Calculated properties

When CuSr (Cmcm) is calculated with HSE06 (remark: without LO-TO splitting), the highest-frequency Γ mode without LO–TO splitting is 143 cm-1.